Calculated properties

- FePd3Pt4 (space group C2/m, no. 12): DFT-r2SCAN ρ × λ (worst axis) 16.0 ×10⁻¹⁶ Ω m², degree of transport spin polarisation 11 %
- Nb6InSn (space group Amm2): DFT-r2SCAN plasma energy 2.97 eV, root mean square (RMS) electron velocity on the Fermi surface 2.96 ×10⁵ m/s, ρ0λ product 17.9 ×10⁻¹⁶ Ω m², smallest intraband plasma frequency 2.34 eV, highest plasma frequency ωp in any direction 3.57 eV, best-axis ρλ 13.0 ×10⁻¹⁶ Ω m²
- Tl2Np2HfS6 (space group C2/m, no. 12): r2SCAN+rVV10 EFG tensor eigenvalue Vzz for Tl -7.11 ×10²¹ V/m², ηQ(Tl) 0.02, EFG tensor eigenvalue Vzz for Hf -1.42 ×10²¹ V/m², ηQ(Hf) 0.28, Hf NQCC (absolute value) 116 MHz, max. NQR freq. (Hf) 24.6 MHz
- YZnAl (space group Ima2, no. 46): DFT-r2SCAN DOS at the Fermi level 0.45 per eV per atom